Simulation summary

monoclinic La3YSc4O12 in Pm, monoclinic; r2SCAN meta-GGA; modulus of rigidity (G) 86 GPa; Young modulus 220 GPa
Pb15NiS48 in P1; r²SCAN+rVV10; modulus of rigidity (G) 11 GPa; Young modulus 28 GPa